Simulation summary

interface between strontium(111) and gallium nitride (11−20) (wurtzite type) / r2SCAN+rVV10 (remark: this method failed its lab check) / work of separation W_sep: 1.77 J/m^2 / adhesion energy Wad (capped at twice the metal's surface energy): 0.86 J/m^2 / Young's contact angle: 0 deg